Crystal & Space group & Case & Theory & Remark & Electron band mass [m_e] \\
\hline
Cd3Zn2S3Se2 & Cm & +3.38% shear strain between [001] and [010] & DFT (PBEsol) & - & 0.10 \\
W4S5Se3 & P3m1, No. 156 & - & PBE+D3(BJ) & - & 0.64 \\
Ge2SeTe & Cm & -1% biaxial strain in the (010) plane & GLLB-SC & - & 0.24 \\
AuAsSn2O6 & Pmm2, No. 25 & - & DFT (PBE) & doubtful: the gap is so narrow that the bands may be inverted & 0.56 \\
Pb3SnTi2O9 & Cm, No. 8 & -1% uniaxial strain along [010] & BLYP & doubtful: the cell may not be fully relaxed & 1.22 \\
HfWO5 & I4mm, No. 107 & at 9 GPa & LAK & - & 0.49 \\
Ga8SnGeO16 & P-1, No. 2 & -3% biaxial strain in the (010) plane, other dimensions held & SCAN & - & 0.29 \\
α-CsPbI3 & Pm-3m & - & MS2 & - & 0.16 \\